DFT results

We ran r²SCAN on AcBeGaO4 [I-4] and found that its electron DOS mass mde is 0.41 mₑ, its effective density of states in the conduction band at 300 K is 6.5e+18 cm^-3, its energy difference between the first and second conduction bands is 2.46 eV, its hole eff. mass is 1.8 mₑ, its density of states effective mass of holes is 4.2 mₑ and its valence band effective density of states Nv at 300 K is 2.1e+20 cm^-3. When Rb2PdCl2F4 [I4/mmm] is calculated with r²SCAN, the electron DOS mass mde is 1.2 mₑ, the effective density of states in the conduction band at 300 K is 3.3e+19 cm^-3, the energy difference between the first and second conduction bands is 0.81 eV, the hole eff. mass is 3.7 mₑ, the density of states effective mass of holes is 5.6 mₑ and the valence band effective density of states Nv at 300 K is 3.3e+20 cm^-3. When K4InI5 [I4/mmm] is calculated with r²SCAN+rVV10, the electron DOS mass mde is 1.1 mₑ, the effective density of states in the conduction band at 300 K is 2.9e+19 cm^-3, the energy difference between the first and second conduction bands is 0.86 eV, the hole eff. mass is 0.41 mₑ, the density of states effective mass of holes is 1.2 mₑ and the valence band effective density of states Nv at 300 K is 3.3e+19 cm^-3. When AmVSi2O7 [C2] is calculated with r²SCAN+U, the electron DOS mass mde is 7.2 mₑ, the effective density of states in the conduction band at 300 K is 4.9e+20 cm^-3, the separation between the lowest conduction band and the next one of the same spin is 0.52 eV, the energy of the opposite-spin conduction band minimum above the CBM is 1.85 eV, the hole eff. mass is 9.0 mₑ and the density of states effective mass of holes is 6.3 mₑ. We ran r²SCAN+rVV10 on Hg(PF6)Cl [C2] and found that its electron DOS mass mde is 0.71 mₑ, its effective density of states in the conduction band at 300 K is 1.5e+19 cm^-3, its hole eff. mass is 4.7 mₑ, its density of states effective mass of holes is 12 mₑ, its valence band effective density of states Nv at 300 K is 9.9e+20 cm^-3 and its E(VB) − E(VB−1) is 0.40 eV. When K3PoF [Pm-3m] is calculated with r²SCAN+rVV10, the electron DOS mass mde is 0.25 mₑ, the effective density of states in the conduction band at 300 K is 3e+18 cm^-3, the energy difference between the first and second conduction bands is 1.07 eV, the hole eff. mass is 1.1 mₑ, the density of states effective mass of holes is 3.2 mₑ and the valence band effective density of states Nv at 300 K is 1.4e+20 cm^-3. Experiment gives CdSe (wurtzite, P63mc) a hole mass of 0.63 m_e (density-of-states, valence band v1). When CdSe [P63mc] is calculated with r²SCAN+rVV10, the electron DOS mass mde is 0.098 mₑ, the effective density of states in the conduction band at 300 K is 7.7e+17 cm^-3, the energy difference between the first and second conduction bands is 1.45 eV, the hole eff. mass is 1.1 mₑ, the density of states effective mass of holes is 1.8 mₑ and the valence band effective density of states Nv at 300 K is 5.9e+19 cm^-3. We ran r²SCAN on the francium zinc fluoride FrZnF3 [Pm-3m] and found that its electron DOS mass mde is 0.38 mₑ, its effective density of states in the conduction band at 300 K is 5.9e+18 cm^-3, its energy difference between the first and second conduction bands is 4.82 eV, its hole eff. mass is 1.7 mₑ, its density of states effective mass of holes is 3.6 mₑ and its valence band effective density of states Nv at 300 K is 1.7e+20 cm^-3. When Rb2Zn(N3)4 [Pca21] is calculated with r²SCAN, the electron DOS mass mde is 7.9 mₑ, the effective density of states in the conduction band at 300 K is 5.6e+20 cm^-3, the energy difference between the first and second conduction bands is 0.00 eV, the hole eff. mass is 25 mₑ, the density of states effective mass of holes is 14 mₑ and the valence band effective density of states Nv at 300 K is 1.3e+21 cm^-3. When the gadolinium zirconium fluoride GdZrF7 [P21] is calculated with r²SCAN, the electron DOS mass mde is 31 mₑ, the effective density of states in the conduction band at 300 K is 4.3e+21 cm^-3, the separation between the lowest conduction band and the next one of the same spin is 0.00 eV, the density of states effective mass of holes is 21 mₑ, the valence band effective density of states Nv at 300 K is 2.4e+21 cm^-3 and the splitting between the top valence band and the next same-spin band is 0.03 eV. When SrU2S5 [P21/c] is calculated with r²SCAN, the electron DOS mass mde is 7.7 mₑ, the effective density of states in the conduction band at 300 K is 5.4e+20 cm^-3, the separation between the lowest conduction band and the next one of the same spin is 0.00 eV, the energy of the opposite-spin conduction band minimum above the CBM is 0.84 eV, the hole eff. mass is 7.2 mₑ and the density of states effective mass of holes is 5.4 mₑ. We ran r²SCAN on Cs7Au5O2 [Immm] and found that its electron DOS mass mde is 0.49 mₑ, its effective density of states in the conduction band at 300 K is 8.7e+18 cm^-3, its energy difference between the first and second conduction bands is 0.45 eV, its hole eff. mass is 2.5 mₑ, its density of states effective mass of holes is 4.2 mₑ and its valence band effective density of states Nv at 300 K is 2.2e+20 cm^-3. When the calcium silver oxide CaAg2O4 [I41/a] is calculated with r²SCAN, the electron DOS mass mde is 2.3 mₑ, the effective density of states in the conduction band at 300 K is 8.5e+19 cm^-3, the energy difference between the first and second conduction bands is 0.73 eV, the hole eff. mass is 4.5 mₑ, the density of states effective mass of holes is 15 mₑ and the valence band effective density of states Nv at 300 K is 1.4e+21 cm^-3. When CsNa(ClO3)2 [C2/c] is calculated with r²SCAN, the electron DOS mass mde is 2.0 mₑ, the effective density of states in the conduction band at 300 K is 7.2e+19 cm^-3, the energy difference between the first and second conduction bands is 0.19 eV, the hole eff. mass is 14 mₑ, the density of states effective mass of holes is 12 mₑ and the valence band effective density of states Nv at 300 K is 9.9e+20 cm^-3. We ran r²SCAN+rVV10 on CaGeSe2 [P21/m] and found that its electron DOS mass mde is 0.87 mₑ, its effective density of states in the conduction band at 300 K is 2e+19 cm^-3, its energy difference between the first and second conduction bands is 0.21 eV, its hole eff. mass is 0.31 mₑ, its density of states effective mass of holes is 1.1 mₑ and its valence band effective density of states Nv at 300 K is 3.1e+19 cm^-3. When the barium zinc fluoride BaZnF4 [Pnma] is calculated with r²SCAN, the electron DOS mass mde is 0.53 mₑ, the effective density of states in the conduction band at 300 K is 9.7e+18 cm^-3, the energy difference between the first and second conduction bands is 0.47 eV, the hole eff. mass is 5.6 mₑ, the density of states effective mass of holes is 8.2 mₑ and the valence band effective density of states Nv at 300 K is 5.9e+20 cm^-3. We ran r²SCAN on the scandium indium fluoride ScInF4 [C2/c] and found that its electron DOS mass mde is 4.0 mₑ, its effective density of states in the conduction band at 300 K is 2e+20 cm^-3, its energy difference between the first and second conduction bands is 0.15 eV, its hole eff. mass is 1.1 mₑ, its density of states effective mass of holes is 1.4 mₑ and its valence band effective density of states Nv at 300 K is 4.2e+19 cm^-3. We ran r²SCAN on the lithium manganese sulfide Li2MnS3 [C2/m] and found that its electron DOS mass mde is 2.4 mₑ, its effective density of states in the conduction band at 300 K is 9.4e+19 cm^-3, its separation between the lowest conduction band and the next one of the same spin is 0.06 eV, its hole eff. mass is 0.91 mₑ, its density of states effective mass of holes is 1.4 mₑ and its valence band effective density of states Nv at 300 K is 4e+19 cm^-3. We ran r²SCAN+rVV10 on the francium rubidium tantalum telluride Fr2RbTaTe4 [I-42m] and found that its electron DOS mass mde is 1.1 mₑ, its effective density of states in the conduction band at 300 K is 2.7e+19 cm^-3, its energy difference between the first and second conduction bands is 0.01 eV, its hole eff. mass is 1.3 mₑ, its density of states effective mass of holes is 2.0 mₑ and its valence band effective density of states Nv at 300 K is 7e+19 cm^-3. When the lithium thallium lead chloride LiTlPbCl4 [P21/m] is calculated with r²SCAN+rVV10, the electron DOS mass mde is 1.0 mₑ, the effective density of states in the conduction band at 300 K is 2.6e+19 cm^-3, the energy difference between the first and second conduction bands is 0.30 eV, the hole eff. mass is 2.0 mₑ, the density of states effective mass of holes is 5.5 mₑ and the valence band effective density of states Nv at 300 K is 3.3e+20 cm^-3. We ran r²SCAN+rVV10 on Rb2Ho2HfS6 [C2/m] and found that its electron DOS mass mde is 0.93 mₑ, its effective density of states in the conduction band at 300 K is 2.2e+19 cm^-3, its energy difference between the first and second conduction bands is 0.46 eV, its hole eff. mass is 0.83 mₑ, its density of states effective mass of holes is 1.9 mₑ and its valence band effective density of states Nv at 300 K is 6.4e+19 cm^-3. We ran r²SCAN on the potassium sodium cobalt hydride K2NaCoH6 [Fm-3m] and found that its electron DOS mass mde is 1.5 mₑ, its effective density of states in the conduction band at 300 K is 4.6e+19 cm^-3, its energy difference between the first and second conduction bands is 2.32 eV and its E(VB) − E(VB−1) is 0.00 eV. When the cesium zinc indium chloride CsZn2InCl8 [R-3] is calculated with r²SCAN+rVV10, the electron DOS mass mde is 0.73 mₑ, the effective density of states in the conduction band at 300 K is 1.6e+19 cm^-3, the energy difference between the first and second conduction bands is 2.12 eV, the hole eff. mass is 6.9 mₑ, the density of states effective mass of holes is 12 mₑ and the valence band effective density of states Nv at 300 K is 1.1e+21 cm^-3. When the calcium magnesium rhodium oxide Ca2MgRhO6 [C2/m] is calculated with r²SCAN, the electron DOS mass mde is 1.6 mₑ, the effective density of states in the conduction band at 300 K is 5.1e+19 cm^-3, the separation between the lowest conduction band and the next one of the same spin is 0.41 eV, the hole eff. mass is 3.0 mₑ, the density of states effective mass of holes is 3.1 mₑ and the valence band effective density of states Nv at 300 K is 1.4e+20 cm^-3. When the gold indium oxide AuInO2 [P63/mmc] is calculated with r²SCAN, the electron DOS mass mde is 0.41 mₑ, the effective density of states in the conduction band at 300 K is 6.5e+18 cm^-3, the energy difference between the first and second conduction bands is 0.85 eV, the hole eff. mass is 0.78 mₑ, the density of states effective mass of holes is 4.3 mₑ and the valence band effective density of states Nv at 300 K is 2.2e+20 cm^-3. We ran r²SCAN+rVV10 on Zn3AsBr3 [Pm] and found that its electron DOS mass mde is 0.22 mₑ, its effective density of states in the conduction band at 300 K is 2.6e+18 cm^-3, its energy difference between the first and second conduction bands is 0.73 eV, its hole eff. mass is 0.39 mₑ, its density of states effective mass of holes is 0.89 mₑ and its valence band effective density of states Nv at 300 K is 2.1e+19 cm^-3. When Tl4ThTe4 [C2/m] is calculated with r²SCAN+rVV10, the electron DOS mass mde is 2.5 mₑ, the effective density of states in the conduction band at 300 K is 9.8e+19 cm^-3, the energy difference between the first and second conduction bands is 0.07 eV, the hole eff. mass is 0.77 mₑ, the density of states effective mass of holes is 1.2 mₑ and the valence band effective density of states Nv at 300 K is 3.3e+19 cm^-3. When the strontium titanium tin oxide Sr2TiSnO6 [Fm-3m] is calculated with r²SCAN, the electron DOS mass mde is 16 mₑ, the effective density of states in the conduction band at 300 K is 1.6e+21 cm^-3, the energy difference between the first and second conduction bands is 0.00 eV, the hole eff. mass is 1.8 mₑ, the density of states effective mass of holes is 5.3 mₑ and the valence band effective density of states Nv at 300 K is 3.1e+20 cm^-3. When the thallium plutonium fluoride TlPu2F7 [Cmmm] is calculated with r²SCAN, the electron DOS mass mde is 29 mₑ, the effective density of states in the conduction band at 300 K is 3.9e+21 cm^-3, the separation between the lowest conduction band and the next one of the same spin is 0.00 eV and the splitting between the top valence band and the next same-spin band is 0.03 eV. We ran r²SCAN+rVV10 on C16H11Cl2CuN3O2 [P-1] and found that its electron DOS mass mde is 15 mₑ, its effective density of states in the conduction band at 300 K is 1.5e+21 cm^-3, its separation between the lowest conduction band and the next one of the same spin is 0.02 eV, its density of states effective mass of holes is 13 mₑ, its valence band effective density of states Nv at 300 K is 1.2e+21 cm^-3 and its splitting between the top valence band and the next same-spin band is 0.02 eV. We ran r²SCAN on PbGe(BO3)2 [R-3] and found that its electron DOS mass mde is 0.61 mₑ, its effective density of states in the conduction band at 300 K is 1.2e+19 cm^-3, its energy difference between the first and second conduction bands is 1.03 eV, its hole eff. mass is 1.9 mₑ, its density of states effective mass of holes is 7.7 mₑ and its valence band effective density of states Nv at 300 K is 5.4e+20 cm^-3. We ran r²SCAN+rVV10 on the cesium silver bromide Cs2Ag3Br5 [C2/m] and found that its electron DOS mass mde is 0.37 mₑ, its effective density of states in the conduction band at 300 K is 5.7e+18 cm^-3, its energy difference between the first and second conduction bands is 1.57 eV, its hole eff. mass is 1.9 mₑ, its density of states effective mass of holes is 6.1 mₑ and its valence band effective density of states Nv at 300 K is 3.7e+20 cm^-3.